DFT results

According to PBEsol, HfZr2SiO8 (space group C2/m) has a theoretical smallest direct gap of 2.507 eV. According to HSEsol, SnGe2SiO8 (space group Cmm2) has a theoretical smallest direct gap of 3.616 eV.